Calculations on a C atom (in C4H10AlO; bonded to 3 H and C; one of 2 alike) of the adsorbed product of the step O-H* + AlMe2(OiPr) → O-AlMe(OiPr)* + CH4 on hydroxylated (010) face of beta-Ga$_{2}$O$_{3}$ bearing 5.8 terminal and 5.8 bridging OH groups per square nanometer (at a coverage of 0.73/nm²) with HSE06 ΔSCF on r²SCAN+rVV10 geometries (remark: its lab check passed, but had no case like this; the product may have lower forms) yield a C 1s core ionization energy (relative to the vacuum level of the surface with no adsorbate, calibrated using one experimental peak) of 289.75 eV.
With r²SCAN+rVV10, we obtain for the reaction O-Hf(NMe2)3* + O → O-HfO(NMe2)2* + NMe2 (ligand's substitution by a radical; following O-H* + Hf(NMe2)4 → O-Hf(NMe2)3* + HNMe2; the grafted Hf is bonded to two O of the surface) on hydroxylated HfO$_{2}$ (monoclinic) ($\bar{1}$11), 2.3 terminal + 2.3 bridging OH/nm^2 (surface supercell of 1.31 nm²) a Hf-O bond length of the newly formed bond in the product of 2.01 angstrom.
Calculations on the reaction CH3CH(CH3)OH* → CH3C(CH3)OH* + H* on Ru(0001) precovered with 3.1 Me-amd per nm² (1.59 nm² cell, Me-amd: N,N'-dimethylacetamidinate) with r²SCAN+rVV10//rev-vdW-DF2 (remark: the same calculation in rev-vdW-DF2 missed its lab check on clean surfaces' barriers; the barrier may be too high, as the path starts above the reactants' lowest state; it binds differently on the clean surface; the clean surface's cell may differ in width) yield a ΔΔE_TS (covered − clean, each vs. gas phase) of 1.21 eV.
With HSE06 hybrid DFT, we obtain for Sr substituting for Hf in hafnon (HfSiO$_{4}$) (remark: a further charge may be stable) a highest thermodynamically stable charge state of 0.00 e and a lowest stable charge state of -2 e.
Calculations on an O vacancy with added NH near the interface of Al2O3 on GaN(0001) (0.8 Å into amorphous Al$_{2}$O$_{3}$ from interface 1 (Ga face, (0001), of GaN)) with HISS (remark: one site in one model; not checked against measurements) yield an E$_{b}$ (positive if bound) relative to an isolated NH radical at fixed charge +1 of 4.11 eV, an E$_{b}$ (positive if bound) relative to an isolated NH radical at fixed charge 0 of 6.33 eV and a binding energy of NH (positive for bound) referenced to the free NH radical, E$_{F}$ at the conduction-band minimum of GaN of 6.33 eV.
With ωB97X-D3(BJ), we obtain for gaseous Ni(OH)(dmamp) (name: (1-dimethylamino-2-methyl-2-propoxo)(hydroxo)nickel) a min. Ni-O distance (centre to ligand) of 1.792 angstrom, a longest Ni(center)–O(ligand) distance of 1.797 angstrom, a Ni–N distance of 2.068 angstrom, a smallest angle subtended at nickel by its nitrogen and oxygen neighbours of 89 °, a θ$_{max}$(N–Ni–O) of 98 ° and a bond angle ∠(O–Ni–O) of 172 °.
With r²SCAN+rVV10 on rescaled rev-vdW-DF2 geometries, we obtain for interstitial S in the Rh(110) subsurface (most stable subsurface site within 2.15 Å of the surface, 1.6 S per nm²) (remark: the same calculation in rev-vdW-DF2 missed its lab check on pure metals; a host atom moved far off its site) an absorption energy (μ_S = E(H$_{2}$S) − E(H$_{2}$), gas-phase references, exothermic negative) of 0.85 eV and an E − E(S on surface) of 3.40 eV.
Calculations on an ordered monolayer of the thiol C7H8S (R-SH → RS* + ½ H2, R = benzyl) on bare Mo(110) with optB88-vdW on rev-vdW-DF2 geometries (remark: this kind of calculation missed its lab check) yield a grafting density σ with minimum energy per molecule (σ = 3.58, 4.09 or 4.77) of 3.58 molecules/nm².